DFT results

Formula	Theory	Interlayer distance at the interface [Å]
Ni(111) on CaCO3(10−14) (calcite structure)	r²SCAN+rVV10	2.20
Os(0001) coating on YF3(001)	r²SCAN+rVV10	2.17
CuAu(101) coating on Ti-terminated PbTiO3(100)	r²SCAN+rVV10	2.12
Sc(0001) coating on Pd-terminated PdCoO2(0001)	r²SCAN+rVV10	1.92
Sr(111) coating on GaN(11−20)	r²SCAN+rVV10	1.94
Rh(001) coating on Y2O3(110)	r²SCAN+rVV10	2.22
V(110) coating on LiTaO3(11−20)	r²SCAN+rVV10	1.28
TiAl(101) coating on MgB2(10−11)	r²SCAN+rVV10	1.78
Zr(0001) on SnO2(110) (rutile structure)	r²SCAN+rVV10	1.28
Cu(001) coating on Sn-terminated CaSnO3(010)	r²SCAN+rVV10	1.68
Na(110) on TaN(110) (rock salt structure)	r²SCAN+rVV10	1.83
Pt(111) coating on AlPO4(10−12)	r²SCAN+rVV10	2.16
La(001) coating on WSi-terminated W5Si3(110)	r²SCAN+rVV10	2.16
Nb(110) on BaF2(110) (fluorite structure)	r²SCAN+rVV10	2.22
Ta(110) on SrHfO3(001) (orthorhombic perovskite structure)	r²SCAN+rVV10	1.75
Pb(001) coating on Ca-terminated CaZrO3(010)	r²SCAN+rVV10	2.70
AgMg(110) coating on Hf-terminated SrHfO3(010)	r²SCAN+rVV10	2.00
Ga(010) coating on Ta2O5(100)	r²SCAN+rVV10	1.81
Pb(001) on ZrC(110) (rock salt structure)	r²SCAN+rVV10	2.04
TiAl(101) on Ti-ended Ti3SiC2(0001) (312 MAX structure)	r²SCAN+rVV10	2.47
Cu(111) on Y2SiO5(001) (X2 oxyorthosilicate structure)	r²SCAN+rVV10	2.15
Pd(001) coating on polar orthorhombic hafnia-type HfO2(210)	r²SCAN+rVV10	1.83
Pt(111) on MoN(10−11) (δ-MoN structure)	r²SCAN+rVV10	1.91
Ir(111) coating on CaTiO3(100)	r²SCAN+rVV10	2.05
Cu(111) on BaF2(111) (fluorite structure)	r²SCAN+rVV10	2.43
CuPd(110) on PbF2(111) (fluorite structure)	r²SCAN+rVV10	2.06
Pd(001) on Ta2O5(100) (B-type pentoxide structure)	r²SCAN+rVV10	1.89
Cu(001) coating on YVO4(110)	r²SCAN+rVV10	1.72
Ni(111) coating on AlF3(10−10)	r²SCAN+rVV10	2.32
Ga(010) coating on ZrSiO4(101)	r²SCAN+rVV10	2.46
Nb(110) coating on WSi2(110)	r²SCAN+rVV10	2.24
Au(111) coating on ZnF2(110)	r²SCAN+rVV10	2.23